{"compound": "PbGeSe2", "space_group": "P21/m", "method": "rVV10", "average distance between Pb and its 3 nearest neighbours [Å]": 3.040}